DFT results

Q: What does PBEsol give for chalcopyrite CGSe?
A: The E_form is -0.46 eV atom⁻¹.
Measurements on it find a formation enthalpy of -316.6 kJ/mol.

Q: What does PBE give for Nb3Ni8 (space group C2/m)?
A: The E_form is -0.29 eV atom⁻¹.

Task: estimate the PET-OMat-S (machine-learned potential) result for MgPb (space group R-3m).
Answer: E_form -0.03 eV atom⁻¹

Q: What does r2SCAN give for TiMoN2 (space group P3m1) (remark: doubtful: it includes the strain energy of another functional's geometry)?
A: The E_form is -1.11 eV atom⁻¹.